First-principles data

crystal; symmetry; system; method; remark; substitution energy [eV]
MoWS3Se; #156; tantalum atom occupying a tungsten lattice site, 1-in-4 replacement; rev-vdW-DF2; -; -0.80
Ta4N5; I4/m; O substituting for N (5-fold site), 1 in 20; DFT (r2SCAN); -; -1.39
Ti2N2ClBr; Pmm2; S substituting for Br, 1 in 4; PBE+D3(BJ); -; 2.14
NiSe2; Pa-3; S substituting for Se, 1 in 16; DFT-PBE; doubtful: it includes the strain energy of another functional's geometry; 0.01